Computed values

negative-ion formation pathway Pd(OAc) + e⁻ → OAc⁻ + Pd in the gas phase
functional: PBE0-D3(BJ)//ωB97X-D3(BJ)
remark: not checked against measurements
thermochemical threshold at 0 K: -0.22 eV

wurtzite ZnO with Mg on 33.3% of the cation sites, (0001) film at +2% biaxial strain, one quasi-random Zn32Mg16O48 cell, lowest unconstrained path found for polarization reversal in 48 formula units
functional: r²SCAN+rVV10
volume per cation at the transition state: 23.89 Å^3
c/a ratio at the transition state: 1.530
calculated E$_{gap}$ (at the transition state): 2.0 eV

methylated amorphous SiO$_{2}$ with 2.8 × 10¹⁴ Si-CH$_{3}$/cm² and 1.4 × 10¹⁴ OH/cm² (SiOCH model), HfCl4 adsorbed, 1.45 nm² supercell
functional: rev-vdW-DF2//r²SCAN+rVV10
remark: not checked against measurements; one patch of a glass that a learned potential made; the slab may have a lower form
adsorption energy of the intact molecule, negative when bound: -0.80 eV

O–Si bond cleavage in adsorbed SiO, leaving O* and Si*, on θ-CuAl$_{2}$(001) with Al termination
functional: harmonic transition-state theory on rev-vdW-DF2
remark: this method missed its lab check on barriers
log10 k$_{f}$(200 °C) in s⁻¹: 8.0
log10 k$_{f}$(300 °C) in s⁻¹: 8.9
log10 k$_{f}$(400 °C) in s⁻¹: 9.5
log10 of the site-normalized backward rate constant in s⁻¹ at unit coverages, 300 °C: -1.9
common logarithm of the reaction probability per molecule striking the surface from the gas at 300 °C: 0.0

a-Ga-Zn-O (cation ratio Ga:Zn = 1:2), Zn atom (bonded to 4 O; 2.51 Å from the defect) at interstitial H (charge +1; as a hydroxyl; nearest metals Ga at 2.4 Å, Zn at 2.5 Å, Zn at 2.6 Å, Ga at 2.8 Å and Zn at 3.1 Å)
functional: LAK on r²SCAN geometries
remark: such values missed their lab check; a learned potential made the glass
⁶⁷Zn C_Q: -18.9 MHz

Mg$_{2}$Hg [Pnma], structure optimized with r2SCAN, axes chosen so that c > a > b
functional: LAK
ballistic-limit conductance per cross-sectional area, current crossing the (111) plane: 0.603 ×10¹⁵ S/m²

anatase TiO2 [I41/amd], Fe on Ti's site, charge 0, spin 2, about D2d symmetry, nucleus: Ti with 6 O at 1.89 to 2.01 Å, 3.78 Å from the atom with the most spin, mean of 4 alike
functional: PBEsol on HSE06 geometries
net unpaired spin inside the atomic Voronoi polyhedron: 0.026 electrons

SrNiGe$_{2}$ [Cmcm], r2SCAN-optimized geometry with lattice parameters c < a < b
functional: HSE06
ρ₀λ product along a (constant mean free path approximation): 14.8 ×10⁻¹⁶ Ω m²
ρ₀λ product along b (constant mean free path approximation): 21.2 ×10⁻¹⁶ Ω m²
c-axis ρ₀λ figure of merit in the constant-mean-free-path approximation: 10.6 ×10⁻¹⁶ Ω m²
ρ·λ (constant-MFP model, with ρ taken as 3/Tr σ): 14.3 ×10⁻¹⁶ Ω m²

amorphous Al$_{2}$O$_{3}$ with 7.2 OH/nm², MoO2Cl2 adsorbed on a full inhibitor layer of CF3COOH (bound by CF3COOH + OH* → C2O2F3* + H2O; 3.6 per nm²), 1.11 nm² supercell
functional: r²SCAN+rVV10
remark: not checked against measurements; one patch of a glass that a learned potential made; the slab has a lower form
adsorption energy of the intact molecule, negative when bound: -0.79 eV

Mo (110), bare, reaction MoO2Cl2 → MoO2Cl* + Cl* at a full inhibitor layer of diethyl sulfide (bound by Et2S → C2H5S* + C2H5*; 2.6 per nm²), in-plane cell area 1.54 nm², pressure of the gas 10 Pa
functional: transition-state theory on optB88-vdW//r²SCAN+rVV10
remark: not checked against measurements; the inhibitors move aside, over an unknown barrier; with estimated vibrations
lg(r$_{f}$ / s⁻¹) per site, reverse reaction excluded, T = 400 °C: 4.2

gas-phase reaction BMe2(StBu) → BMe2 + StBu
functional: ωB97M(2)//PBE0-D3(BJ)
remark: not checked against measurements
bond dissociation enthalpy, ΔH_298: 443.2 kJ/mol

gaseous tetraethoxotitanium (Ti(OEt)4), Ti atom (bonded to 4 O), molecule in vacuo
functional: PBEsol ΔSCF on r²SCAN+rVV10 geometries
remark: less sure for a transition metal in a compound
Ti 2p3/2 core-level shift with respect to Ti bound to 4 Cl atoms in gaseous TiCl$_{4}$: -2.43 eV

NiHg4 [Im-3m], r2SCAN structure
functional: HSE06 + Boltzmann transport with a constant mean free path
remark: the same calculation in r2SCAN missed its lab check
single-band carrier concentration at 295 K from the absolute value of the mean R$_{H}$: 1.54 ×10²² cm⁻³
μ$_{H}$(295 K) per nm of mean free path: 1.78 cm2/V·s

polar orthorhombic (Pca21) Hf0.5Zr0.5O2 with Gd on 6.25% of the cation sites and Ta on 6.25% of the cation sites, stress-free, one quasi-random Hf14Zr14Gd2Ta2O64 cell
functional: LDA
remark: not checked against measurements
a: 5.206 Å
lattice parameter b: 5.013 Å
c lattice parameter: 5.029 Å

the reaction SiCl3N(C(CH3)(NCH3))(CH3)* → Me-amd* + SiCl3* on Ni-terminated δ-Ni2Si(100) (axes b < a < c), Me-amd: N,N'-dimethylacetamidinate
functional: harmonic transition-state theory on r²SCAN+rVV10//rev-vdW-DF2
remark: the same calculation in rev-vdW-DF2 missed its lab check on barriers; a lower, chelated state may have been missed; DFT didn't follow the whole path; further bonds break past the saddle
log10 k$_{f}$(200 °C) in s⁻¹: 8.6
log10 k$_{f}$(300 °C) in s⁻¹: 9.2
log10 k$_{f}$(400 °C) in s⁻¹: 9.6

isolated neutral Sc–Ag atom pair, classical trajectories on the repulsive branch of the lowest potential curve found, at the stated c.m. energy
functional: scalar-relativistic MP2
remark: not checked against measurements
momentum-transport cross section for collisions at 100 eV: 4.03 Å²
momentum-transport cross section for collisions at 300 eV: 2.49 Å²
momentum-transport cross section for collisions at 1000 eV: 1.37 Å²
momentum-transport cross section for collisions at 3000 eV: 0.698 Å²

c-elemental silicon, Ti in an interstitial position, charge state +1, 3 unpaired electrons
functional: HSE06 (partly with r²SCAN force constants) + T-matrix
remark: not checked against measurements; leaves out scattering by the defect's spin or reorientation
resonance frequency for phonon scattering: 7.2 THz

zirconium-doped tetragonal HfO$_{2}$ (P42/nmc) at 25% cation substitution, dopants stacked in consecutive adjacent cation planes normal to the polar structure's b axis, unstrained Hf$_{24}$Zr$_{8}$O$_{64}$ supercell
functional: r²SCAN+rVV10
remark: not checked against measurements
mean high-frequency relative permittivity: 4.85

Ti(HBr)(NH)Br$_{2}$ adsorbed on the N/Ti termination of TiN(100)
functional: r²SCAN+rVV10//rev-vdW-DF2
remark: the same calculation in rev-vdW-DF2 missed its lab check; some starts fell apart, so it may be short-lived
energy of formation from Ti(s), HBr(g), NH$_{3}$(g) and H$_{2}$(g): -6.26 eV

3-atom Co cluster on Ru(0001), with a full layer of H in fcc hollows, lowest-energy isomer located, incl. any surface reaction
functional: r²SCAN+rVV10
remark: this method missed its lab check; it reacts with the surface, and a lower structure may well be missing
average adatom–adatom binding energy per atom of the cluster, isolated-adatom reference (positive = attractive): 0.78 eV
E$_{b}$ = (E$_{slab}$ + n E$_{atom}$ − E$_{cluster}$/slab)/n: 3.94 eV

gas-phase abstraction Ti(N(CH3)2)3Cp + H → Ti(CH3NCH2)(N(CH3)2)2Cp + H2
functional: ωB97X-D3(BJ)
R_C–H (reacting bond in reactant 1): 1.11 Å
first-reactant Mayer bond order for the C–H bond that undergoes reaction: 0.95
Hirshfeld stockholder charge of the first reactant's titanium atom: 0.44 e
Hirshfeld atomic charge of the carbon at the reaction centre in the first reactant: -0.07 e

gaseous SbOBr⁻, doublet, anion of: bromooxoantimony
functional: ωB97X-D3(BJ)
Sb partial atomic charge (Hirshfeld): -0.01 e
O partial atomic charge (Hirshfeld): -0.56 e
Br partial atomic charge (Hirshfeld): -0.43 e
Hirshfeld spin population on the Sb atom: 0.71
Hirshfeld spin population on the O atom: 0.24
Hirshfeld spin population on the Br atom: 0.04

gas-phase reaction [AlHMe2]2 → 2 AlHMe2
functional: r²SCAN-D4//PBE0-D3(BJ)
remark: not checked against measurements
heat of dissociation at 298 K: 155.1 kJ/mol

amorphous InGaZnO$_{4}$ with 6.9 OH groups/nm², Al atom (in CH4AlO; bonded to O and C, and to 2 O of the surface) of the adsorbed product of the step O-AlMe2* + H2O → O-AlMe(OH)* + CH4 (earlier: AlMe3 monomer binds at O-H and loses Me as CH4), coverage 0.86 × 10¹⁴ cm⁻²
functional: r²SCAN+rVV10
remark: one small patch, and a learned potential made the glass; the surface is metastable, as it has a lower form; the product may have lower forms
d(Al–O): 1.74 Å
d(Al–C): 1.95 Å
shortest adsorbate–surface Al–O distance: 1.81 Å
max. Al-O bond length (adsorbate-substrate): 1.83 Å
vertical distance above the highest heavy atom of the adsorbate-free surface: 0.3 Å